Computed values

Formula	Space group	Method	Magnetic moment [μB/atom]
BaGdS2	R-3m, No. 166	DFT (PBEsol)	1.7